α-aluminium oxide (space group R-3c), arsenic replacing aluminum, charge +1, spin 1/2, about C3 symmetry, nucleus: Al with 6 O at 1.82 to 1.99 Å, 2.86 Å from the atom with the most spin, mean of 3 alike | PBEsol on HSE06 geometries (remark: this charge is never the stable one; the isotropic part lacks core polarization) | ²⁷Al isotropic hyperfine coupling constant -4.29 MHz | axial hyperfine coupling constant b of ²⁷Al with A∥ = a + 2b 0.39 MHz
wurtzite AlN (space group P63mc), interstitial N, charge +2, spin 1/2, about C1 symmetry, nucleus: Al with 4 N at 1.82 to 1.99 Å, 2.54 Å from the atom with the most spin | PBEsol on HSE06 geometries (remark: the isotropic part lacks core polarization) | ²⁷Al isotropic hyperfine coupling constant 37.7 MHz | axial hyperfine coupling constant b of ²⁷Al with A∥ = a + 2b 6.00 MHz